Simulation summary

PBEsol+U run on R-phase bismuth ferrite finished: electronic dielectric constant = 8.37, lowest zone-center optical phonon frequency = 86 1/cm, wavenumber of the highest vibrational mode at the Brillouin zone center with TO–LO splitting = 620 1/cm, mean polar phonon frequency = 151 1/cm
HSE06, on the structure from r2SCAN+U+rVV10 run on Cu(BF₄)F (#2) finished: electronic dielectric constant = 2.01